r2SCAN gives the (001) surface of NbWB2 in Amm2 a surface energy of 3.02 J/m².
r2SCAN gives the (212) face of tetragonal ZrRh₂Au in P4/mmm, #123 a surface energy of 2.14 J/m².
r2SCAN predicts that the (211) surface of CuHgSe2 in I-42d has a surface energy of 0.35 J/m².
r2SCAN+rVV10 predicts that the (001) face of tetragonal BaAg₂GeS₄ in I4̄2m, #121 has a surface energy of 0.50 J/m².
r2SCAN predicts that the (112) face of tetragonal Pd₅GaP in P4/mmm, #123 has a surface energy of 1.41 J/m².
r2SCAN+rVV10 predicts that the (112) face of tetragonal Bi₂O₂Te in I4/mmm, #139 has a surface energy of 0.60 J/m².
r2SCAN+rVV10 predicts that the (023) face of orthorhombic CaInI₃ in Cmcm, #63 has a surface energy of 0.24 J/m².
r2SCAN predicts that the (201) face of monoclinic HfGe₇Si₁₆S₄₈ in C2, #5 (remark: perhaps lowered by a distortion) has a surface energy of 0.37 J/m².
r2SCAN predicts that the (010) face of CrB-type PrNi (NSP calculation) has a surface energy of 0.70 J/m².
r2SCAN gives the (211) face of tetragonal BaAu₂O₄ in I4₁/a, #88 a surface energy of 1.19 J/m².
PBEsol predicts that the (111) face of cubic Ba₂ZnTeO₆ in Fm3̄m, #225 (remark: may be polar) has a surface energy of 1.32 J/m².
r2SCAN gives the (212) face of tetragonal Ni₂AuAl in P4/mmm, #123 (NSP calculation) a surface energy of 1.90 J/m².